DFT results

A neutral O vacancy defect in BaNiO₃ (R3̄m) was studied in r2SCAN+U, where its change of the net moment by a vacancy equals 2 μB.